Computed values

Calculations on ordered BaZn₀.₅Cd₀.₅OS (Cm) with SevenNet-0+D3(BJ) (machine-learned potential) yield a v_t (polycrystal) of 1.984 km s⁻¹ and a Debye temperature from elastic constants of 233.9 K. With HSE06, we obtain for a neutral missing N atom (next to 6 Ta) in Ta₂WN₃ (P6̄m2) (24-atom supercell) a mean density of states in a window of roughly ±0.4 eV centred on E_F of 0.289 states/eV per atom. Calculations on S substituting for C in rhombohedral graphite (C) (R-3m) (1 in 50) with HSE06 (remark: doubtful: it includes the strain energy of another functional's geometry) yield a substitutional energy of 4.0 eV. With PBEsol, we obtain for a thin (110)-oriented layer of TmTl (with a thickness of about 11 Å) a magnetic moment per atom of 0.6 μ_B/atom.